Calculated properties

formula; space group; case; functional; remark; result
In2Ga4N3As3; P3m1; -; DFT (PBE); -; N(E) within ~0.4 eV of EF 0.130 states/eV per atom
ordered Sn0.75Si0.25; P-4m2; -; rSCAN; -; N(E) within ~0.4 eV of EF 0.408 states/eV per atom
Zr2N; P4_2/mnm; point defect O_N, 1/8 substitution; DFT (PBE); -; N(E) within ~0.4 eV of EF 0.493 states/eV per atom
Sn2Si4C5Ge; P3m1; neutral H interstitial, 36-atom cell; r2SCAN meta-GGA; -; N(E) within ~0.4 eV of EF 0.070 states/eV per atom
A15 Cr3Si; -; point defect V_Si^×, 32-atom host supercell; DFT-LDA; -; N(E) within ~0.4 eV of EF 0.683 states/eV per atom
Heusler MnCo2Si; -; point defect Fe_Co, Fe doping level: 25%; r2SCAN meta-GGA; -; "N(E) within ~0.4 eV of EF 0.395 states/eV per atom; spin polarisation in the vicinity of the Fermi level 87.46 %; total spin magnetic moment of the cell 9 Bohr magnetons; largest local spin magnetic moment μ_spin 2.833 Bohr magnetons"
PbSi4CGe4; Imm2; point defect Sb_Ge (site 1 of 4), Sb doping level: 25%; DFT (PBEsol); doubtful; N(E) within ~0.4 eV of EF 0.213 states/eV per atom
CdSnSeTe; R3m; point defect Sn_Se^×, 28-atom host supercell; DFT (PBE); -; N(E) within ~0.4 eV of EF 0.238 states/eV per atom
Nb2WCo9; R3m; -; r2SCAN meta-GGA; -; N(E) within ~0.4 eV of EF 0.835 states/eV per atom
B31 NiSi; -; (001) biaxial strain, ε∥ = -0.5%; WC; -; N(E) within ~0.4 eV of EF 0.273 states/eV per atom
Hf2Ta3C5; C2/m; -; PW91; -; N(E) within ~0.4 eV of EF 0.257 states/eV per atom
ThNi2Ge2; I4/mmm; under +0.75% of biaxial strain in the (001) plane (on the ordered crystal's own axes); DFT (PBEsol); -; N(E) within ~0.4 eV of EF 0.666 states/eV per atom
TaMoS2Te2; P-6m2; Sb substituting for Mo, 1 in 4; PBE+D3(BJ); doubtful; N(E) within ~0.4 eV of EF 0.591 states/eV per atom
Hf8Al3Ge; P422; Ga substituting for Al (site 2 of 3), 1 in 6; DFT (PBEsol); -; N(E) within ~0.4 eV of EF 0.831 states/eV per atom
Ta3Mn3Sb2; Pmm2; -; DFT (PBE); -; "N(E) within ~0.4 eV of EF 0.760 states/eV per atom; spin polarisation in the vicinity of the Fermi level 16.12 %; largest local spin magnetic moment μ_spin 2.375 Bohr magnetons"
HfZr2CN2; P3m1; -; DFT (PBE); -; N(E) within ~0.4 eV of EF 0.297 states/eV per atom